IrCoCu₂Al₆ (space group P3m1, trigonal) by SCAN → calculated bandgap 0.00 eV
Li2BaSiSTeSe2 (space group Cm) by r2SCAN meta-GGA → calculated bandgap 2.04 eV
Zr₃Se₂ (space group I4/mmm, tetragonal) by sX-LDA → calculated bandgap 0.00 eV
Ni₂Pd₂Au₃In₂ (space group P-1, triclinic), P-1 atomic arrangement with 57% mixed pairs by HSE06 hybrid DFT → calculated bandgap 0.00 eV